evGW@r2SCAN predicts that Cs<sub>2</sub>K<sub>2</sub>HfS<sub>4</sub> (C222) has a computed energy gap of 5.21 eV.